r²SCAN+rVV10 gives the etch step *Hf + *OH + HCl(g) + H2O(g) → *Hf-Cl + H2O(g) + H2O(g) (HCl turning OH into H2O, with H2O as the proton's relay) on surface-hydroxylated m-HfO₂(-111), θ(terminal OH) = 2.3 nm⁻², θ(bridging OH) = 2.3 nm⁻² (1.31 nm² surface cell) (remark: not checked against measurements) a combined adsorption energy of the two reactant molecules before reaction (negative = exothermic) of -1.55 eV, an energy of reaction between the separated reactants and the separated products of -0.14 eV, a ΔE_rxn (separated reactants → separated products, most favourable site found) of -0.46 eV and an energy of the adsorbed product state with respect to the separated reactants of -2.81 eV.
rev-vdW-DF2//r²SCAN+rVV10 gives the etch step (*NH)(*O)2SiF + HF(g) + HF(g) → (*O)2SiF2···*NH2 + HF(g) (HF adding across the Si-N back bond, with a second HF as the proton's relay; NH in place of one of the site's O neighbours) on SiO₂(101) (α-cristobalite) with a surface hydroxyl density of 4.9 nm⁻² in the form of single silanols (1.63 nm² surface cell) (remark: not checked against measurements) a combined adsorption energy of the two reactant molecules before reaction (negative = exothermic) of -0.99 eV, an energy of reaction between the separated reactants and the separated products of -0.19 eV, a ΔE_rxn (separated reactants → separated products, most favourable site found) of -0.45 eV and an energy of the adsorbed product state with respect to the separated reactants of -0.76 eV.
HSE06-D3(BJ)//r²SCAN+rVV10 with a CCSD(T) cluster correction gives the etch step (*N)2(*NH)TiF + HF(g) + H2O(g) → (*N)2TiF2···*NH2 + H2O(g) (HF adding across the Ti-N back bond (to *NH), with H2O as the proton's relay; Ti in place of the reacting Si atom) on β-Si₃N₄(0001) (NH₂: 6.0 nm⁻², NH: 6.0 nm⁻²) (1.50 nm² surface cell) (remark: not checked against measurements) a combined adsorption energy E_ads of both molecules in the pre-reaction complex (negative if favourable) of -1.16 eV, a net energy change from isolated reactants to isolated products of -0.85 eV, an energy change on forming the adsorbed products from the separated reactants of -1.22 eV and a desorption energy of the gas-phase product of 0.37 eV.
ωB97M-V//r²SCAN+rVV10 with a CCSD(T) cluster correction predicts that the etch step (*Si)2(*SiH)Si(OH) + HF(g) + HF(g) → (*Si)2(*SiH)SiF + HF(g) + H2O(g) (HF replacing OH, with a second HF as the proton's relay) on half-OH, half-H terminated Si(100)-(2×1) surface (one of each per dimer, every OH on the same side of the row) (1.18 nm² surface cell) (remark: not checked against measurements) has a combined adsorption energy of the two reactant molecules before reaction (negative = exothermic) of -0.98 eV, an energy of reaction between the separated reactants and the separated products of -0.31 eV, an energy of the adsorbed product state with respect to the separated reactants of -1.13 eV and a combined desorption energy of the two gas-phase products of 0.82 eV.
HSE06-D3(BJ)//r²SCAN+rVV10 predicts that the etch step (*Ge)(*GeH)(*Si)SiH + H2O(g) + H2O(g) → (*Ge)(*GeH)(*Si)Si(OH) + H2(g) + H2O(g) (H2O replacing H, with a second H2O as the proton's relay) on Si₀.₅Ge₀.₅(100)-(2×1), with one H on each dimer atom (initial bond lengths at one Si site: Si–H 1.49 Å, Si–Si 2.36 Å, Si–Ge 2.40 and 2.45 Å, cell area 1.22 nm²) (remark: not checked against measurements; one random arrangement of the alloy) has a combined adsorption energy of the two reactant molecules before reaction (negative = exothermic) of -0.59 eV, an energy of reaction between the separated reactants and the separated products of -0.48 eV, an energy of the adsorbed product state with respect to the separated reactants of -0.96 eV and a combined desorption energy of the two gas-phase products of 0.47 eV.
RPBE//r²SCAN+rVV10 predicts that the etch step (*Ge)3GeF + HF(g) + HF(g) → (*Ge)2GeF2 + *GeH + HF(g) (HF breaking the Ge-Ge back bond, with a second HF as the proton's relay) on H-covered Ge(111) with one adatom bound to each topmost Ge (1.25 nm² surface cell) (remark: not checked against measurements) has a combined adsorption energy E_ads of both molecules in the pre-reaction complex (negative if favourable) of -0.41 eV, a net energy change from isolated reactants to isolated products of 0.75 eV, an energy change on forming the adsorbed products from the separated reactants of 0.60 eV and a desorption energy of the gas-phase product of 0.15 eV.